DFT results

Compound; Space group; System; Theory; Remark; Result
ordered Hf0.8Ti0.2N; I4/mmm, tetragonal; -; PET-MAD-S 1.6 (machine-learned potential); -; lowest optical-branch frequency at the BZ center (negative for an imaginary mode) 70.21 cm⁻¹
ordered Hf0.5Zr0.5TaS4; P2/m, monoclinic; -; PBE+D3(BJ); -; "crystal density 6.156 g/cm3; ⟨dNN⟩ 2.502 Å; lattice parameter a 6.008 Å; b-axis length 3.470 Å; lattice parameter c 11.49 Å; cell angle beta (conventional cell) 90.02 °"
La2ScAlO6; R-3, rhombohedral; -1.6% biaxial strain in the (0001) plane; PBEsol; -; effective mass of electrons 1.33 m_0
BaSnP2O8; C2/m; -1.5% uniaxial strain along [010]; PBE; -; "strain energy Es 1.559 meV/atom; uniaxial normal stress (compression negative) -2.170 GPa"
Co2AlPb2; P-3m1, trigonal; -; LDA; doubtful; lattice parameter c 6.564 Å
InGaAs2; Aem2; -1.5% uniaxial strain along [001]; PET-OMat-S (machine-learned potential); -; volume per atom 26 Å^3/atom
AgAl; R-3m; -; LDA; doubtful; avg. Fermi velocity vF 8.592 10⁵ m/s
LiCuMn4S8; F-43m, cubic; -; SevenNet-l3i5 (machine-learned potential); -; ΔEf -0.6 eV atom⁻¹
CaMnFeP2; I-4m2, tetragonal; +2% biaxial strain in the (001) plane; r²SCAN; -; density of electronic states g(E) within roughly 0.2 eV on either side of the Fermi level 0.761 states/eV per atom
ordered Hf0.5Zr0.5O2; P2_1, monoclinic; -0.8% biaxial strain in the (100) plane; revPBE; -; effective mass of electrons 1.61 m_0
ordered AlP0.25As0.75; Pmm2, orthorhombic; -2.4% biaxial strain in the (001) plane, other dimensions held; PBEsol; -; calculated band gap Eg 1.0 eV
ordered Sn0.5Si0.5C; R3m, rhombohedral; +1.6% biaxial strain in the (0001) plane; PBE0@PBE; -; calculated band gap Eg 2.5 eV